First-principles data

crystal & space group & case & functional & formation energy [eV] \\
\hline
rutile-type CaBr2 & P42/mnm & neutral Ca vacancy, 24-atom cell, Br-rich & MACE-MPA-0 (machine-learned potential) & 1.0 \\